First-principles data

| Crystal | Case | Method | Remark | Result |
|---|---|---|---|---|
| methyl-terminated amorphous SiO₂ with residual OH (2.8 Si-CH₃ and 1.4 OH per nm²), a model of SiOCH | reaction O-H* + RuCpEt(CO)2 → O-Ru(C5H5)(CO)2* + C2H6 (RuCpEt(CO)2 = dicarbonyl(cyclopentadienyl)(ethyl)ruthenium), supercell area of 1.45 nm² | r2SCAN+rVV10 | this method missed its lab check on barriers; a lower path may exist; one patch of a glass that a learned potential made; the slab may have a lower form | activation barrier relative to the adsorbed state 1.60 eV; apparent activation energy relative to the separated reactants 0.84 eV |
| clean Si(111)-2×2 with adatoms | reaction SiH3Cl(g) → SiH3* + Cl* (dissociative adsorption; SiH3 goes to the Si rest atom and Cl to the Si adatom) at an adatom and the nearest rest atom (bare Si and bare Si), simulation cell of area 1.54 nm² | RPBE//r2SCAN+rVV10 | r2SCAN+rVV10 missed its lab check on barriers | activation energy Ea measured from the adsorbed state 0.17 eV; energy of the transition state with respect to the infinitely separated reactants 0.33 eV; backward energy barrier 1.83 eV; overall reaction barrier, taken as the largest uphill energy difference from any earlier to any later state 0.33 eV |
| amorphous Si₃N₄, surface groups: 4.3 NH₂/nm² + 4.3 NH/nm² | reaction aniline → NHPh* + H* (by N-H scission, opening one of the surface's Si-N bonds), supercell area of 1.16 nm² | HSE06-D3(BJ)//r2SCAN+rVV10 | r2SCAN+rVV10 missed its lab check on barriers; its edge-sharing tetrahedra may be unusually reactive; one patch of a glass that a learned potential made; the adsorbed and transition states count from slightly different forms of the surface; the slab has a lower form | activation barrier relative to the adsorbed state 1.59 eV |
| dimer-reconstructed (100) face of Si₀.₅Ge₀.₅ with OH bound to each dimer's silicon atom and H to its germanium partner, alternating sides along the row | etch step (*Ge)(*GeH)(*Si)Si(OH) + H2O(g) → (*Ge)(*GeH)Si(OH)2 + *SiH (H2O breaking the Si-Si back bond), central Si, starting bonds to O/Si/Ge/Ge = 1.66/2.36/2.40/2.47 Å, dissociation of the 2.36 Å bond, 1.22 nm² per cell | rev-vdW-DF2//r2SCAN+rVV10 | r2SCAN+rVV10 missed its lab check on barriers; one random arrangement of the alloy | Ea (from the adsorbed state) 1.64 eV; ETS (relative to separated reactants) 0.99 eV; energy barrier for the reverse reaction 1.53 eV |
| clean TiN(100) | reaction Ru(EtCp)(dmpd) → Ru(EtCp)* + dmpd* (Ru(EtCp)(dmpd) = (2,4-dimethylpentadienyl)(ethylcyclopentadienyl)ruthenium), supercell area of 1.16 nm² | optB88-vdW//r2SCAN+rVV10 | r2SCAN+rVV10 missed its lab check on barriers; a higher saddle may lie on the way; crowded by its periodic images | activation barrier relative to the adsorbed state 1.18 eV; apparent activation energy relative to the separated reactants -0.01 eV |